{"compound": "Ba7Ca8Ni(O2)16", "space_group": "P1", "method": "PBE0", "remark": "the magnetic order is undecided", "largest local moment [μB]": 1.67, "magnetization [T]": 0.03}
{"compound": "LaBa3BC25F5", "space_group": "P3, No. 143", "method": "r²SCAN", "magnetization M [μB per atom]": 0.00}
{"compound": "Ge3Se5", "space_group": "Pmmn", "system": "(001) surface", "method": "r²SCAN", "surface energy [J/m²]": 0.06}
{"compound": "InNb", "space_group": "P4/nmm, No. 129", "method": "r2SCAN+rVV10", "calculated band gap [eV]": 0.00}
{"compound": "SnBa3Se3S", "space_group": "R3m, No. 160", "method": "r2SCAN+rVV10", "modulus of rigidity [GPa]": 15, "elastic modulus (E) [GPa]": 40}
{"compound": "Cd9Hg11Te4S16", "space_group": "P-4, No. 81", "system": "neutral Cd monovacancy (V_Cd)", "method": "r2SCAN+rVV10", "vacancy-induced change in total magnetic moment [μB]": 0.00}
{"compound": "K2CdTe2", "space_group": "Ibam", "method": "r2SCAN+rVV10", "bulk modulus [GPa]": 19}
{"compound": "AuHf", "space_group": "P4/nmm, No. 129", "system": "(110) facet", "method": "GGA-PBEsol", "WF [eV]": 4.47}
{"compound": "Al13Ti5Hf2", "space_group": "P4/mmm, No. 123", "system": "(115) facet", "method": "r²SCAN", "surface energy [J/m²]": 1.42}
{"compound": "Zr3N4", "space_group": "C2/m, No. 12", "system": "He interstitial (He_i)", "method": "r²SCAN", "Eb of one added He atom [eV]": -0.64, "volume occupied by a single inserted He atom [Å³]": 1.9, "M_tot(host cell + one He atom) − M_tot(host cell) [μB]": 0.00}
{"compound": "Ru7Sr4Sb8", "space_group": "C2/m, No. 12", "method": "SCAN", "crystallographic density Dx [g/cm3]": 7.71, "N(EF) [per eV per atom]": 0.36}
{"compound": "Ni6Fe5Ca4", "space_group": "P-62m, No. 189", "method": "r²SCAN", "formation enthalpy [eV/atom]": 0.05}
{"compound": "Sc3Cu2Ga", "space_group": "Fd-3m", "system": "interstitial N", "method": "r²SCAN", "M_tot(host cell + one N atom) − M_tot(host cell) [μB]": 0.00}
{"compound": "NbCu2CsS4", "space_group": "P2221, No. 17", "method": "r2SCAN+rVV10", "volume [Å³ per atom]": 27.4}
{"compound": "Pd9Co", "space_group": "P4/mmm, No. 123", "method": "r²SCAN", "magnetization M [μB per atom]": 0.53}
{"compound": "Ga2ZnGeN4", "space_group": "I-42m, No. 121", "system": "(102) facet", "method": "r²SCAN", "valence band maximum below the vacuum level [eV]": 5.56}
{"compound": "Ga2La", "space_group": "P6/mmm, No. 191", "method": "revTPSS", "crystallographic density Dx [g/cm3]": 6.63, "N(EF) [per eV per atom]": 0.51}
{"compound": "Zr3CN2", "space_group": "I4/mmm, No. 139", "method": "r²SCAN", "modulus of rigidity [GPa]": 176, "elastic modulus (E) [GPa]": 429}
{"compound": "CuLiSiS3", "space_group": "C2221, No. 20", "method": "HSE", "formation enthalpy [eV/atom]": -0.87}
{"compound": "IrN6F", "space_group": "Pnma, No. 62", "system": "(100) facet", "method": "PET-MAD, on structures that it relaxed and DFT didn't", "remark": "on (100), next to F and Ir", "energy barrier for dissociating gaseous H2 on the surface from a machine learning force field (MLFF), with structures optimised by the same model [eV]": 1.51, "MLIP activation barrier Ea for dissociation of adsorbed H2 at MLIP-optimized geometries [eV]": 1.58, "transition-state energy for H2 dissociation (MLIP energies and geometries) [eV]": 1.51, "MLIP energy of adjacent coadsorbed H2 fragments (MLIP-relaxed structures) [eV]": 1.32}
{"compound": "Si2CN4", "space_group": "Aea2, No. 41", "method": "HSEsol", "magnetization M [μB per atom]": 0.00}
{"compound": "Na2CaRu4P4", "space_group": "I4/mmm", "system": "(001) surface", "method": "r²SCAN", "WF [eV]": 1.92}
{"compound": "Al2SrC2", "space_group": "P63/mmc, No. 194", "system": "(10-10) facet", "method": "r²SCAN", "valence band maximum below the vacuum level [eV]": 2.42}
{"compound": "WLuN3", "space_group": "C2/c, No. 15", "method": "r²SCAN", "hydrogenic donor binding energy [meV]": 129.5, "donor Bohr radius [Å]": 3.9, "total (electronic + ionic) dielectric constant ε0 for screening of a point charge": 14.6}